Computed values

Q: What does ωB97X-D3(BJ) give for the protonolysis reaction MoBr4 + (CH3)2NNH2 → Mo(CH3N(CH3)NH)Br3 + HBr in the gas phase?
A: The Mo–Br interatomic distance for the bond that reacts in the first reactant is 2.36 Å, the first-reactant Mayer bond order for the Mo–Br bond that undergoes reaction is 1.17, the Hirshfeld partial charge on the Mo atom of the first reactant is 0.49 e, the length of the reacting H–N bond in the second reactant is 1.01 Å and the MBO of the reacting H–N bond in reactant 2 is 0.99.

Q: What does ωB97X-D3(BJ) give for the gas-phase ligand exchange MoBr4 + SiH3N(CH3)2 → Mo(N(CH3)2)Br3 + SiH3Br?
A: The Mo–Br interatomic distance for the bond that reacts in the first reactant is 2.36 Å, the first-reactant Mayer bond order for the Mo–Br bond that undergoes reaction is 1.17, the Hirshfeld partial charge on the Mo atom of the first reactant is 0.49 e, the length of the reacting Si–N bond in the second reactant is 1.72 Å, the MBO of the reacting Si–N bond in reactant 2 is 1.11 and the Hirshfeld charge on Si in the second reactant is 0.34 e.

Q: What does ωB97X-D3(BJ) give for the insertion channel of the gas-phase SiF2 + MoBr4 reaction leading to Mo(SiBrF2)Br3?
A: The r(Mo···Br) in the product (cleaved bond) is 3.81 Å, the Mayer bond order of the broken Mo-Br bond in the product is 0.07, the length of the newly formed Mo–Si bond in the product is 2.43 Å, the Mayer bond order of the new Mo-Si bond in the product is 1.03, the length of the newly formed Si–Br bond in the product is 2.20 Å and the Mayer bond order of the new Si-Br bond in the product is 1.17.

Task: estimate the ωB97X-D3(BJ) result for the MoO2Br2 + GeH4 → MoH(O)2Br + GeH3Br TS (ligand exchange, gas phase) (singlet PES).
Answer: length of the breaking Mo–Br bond 2.62 Å, Mo-Br Mayer bond order (breaking bond) 0.67, length of the breaking Ge–H bond 1.80 Å, Ge-H Mayer bond order (breaking bond) 0.36, d(Mo–H) of the forming bond 1.78 Å and forming-bond Mo-H Mayer BO 0.53